First-principles data

harmonic transition-state theory on optB88-vdW//rev-vdW-DF2 gives the reaction Rh(cod)(Cp)* → Rh(cyclo[CCHCHCHCH])(cod)* + H* on Rh(211) precovered with 11.2 H per nm² (1.78 nm² cell, cod: 1,5-cyclooctadiene) (remark: the same calculation in rev-vdW-DF2 missed its lab check on clean surfaces' barriers; an adsorbate's ring lies on the surface, and has nearly left its metal; may be too fast, as any rise to the separated fragments isn't counted) a lg(k_fwd/s⁻¹) at 200 °C of -1.6, a lg(k_fwd/s⁻¹) at 300 °C of 0.9 and a lg(k_fwd/s⁻¹) at 400 °C of 2.6.